Calculated properties

SCAN predicts that tetragonal Ga<sub>4</sub>CO<sub>4</sub> in I-4 has a formation energy per atom of -1.46 eV atom⁻¹.